Calculated properties

With BEEF-vdW, we obtain for the (11-20) surface of BaTa2O6 in P-31m (5.3 Å film) an electron affinity of 2.28 eV.
With DFT-r2SCAN, we obtain for the (100) surface of Mg3SnSe4 in I-42m (6.1 Å film) an electron affinity of 4.16 eV.
With DFT-HSE06, we obtain for the (1 0 0) surface of TiGeO4 in C2/m (d_slab = 4.7 Å) an electron affinity of 3.73 eV.
With DFT (LDA), we obtain for a sheet of CdI2 in P-3m1 (4 layers) an electron affinity of 4.27 eV.
Calculations on the (1 0 0) surface of ordered Hg0.4Zn0.6S in Imm2 (d_slab = 5.9 Å) with HISS+SOC yield an electron affinity of 3.75 eV.
Calculations on a sheet of SiTe in Cmc21 (2 layers) with optPBE-vdW yield an electron affinity of 4.32 eV.
With DFT-r2SCAN, we obtain for the (0 0 1) surface of BaTeS3 in Pnma (d_slab = 11.0 Å) an electron affinity of 2.80 eV.
Calculations on a (11-20) film of KCuTe (about 11 Å thick (on the ordered crystal's own axes), with Na for the outermost K) with DFT-HSE06 yield an electron affinity of 2.86 eV.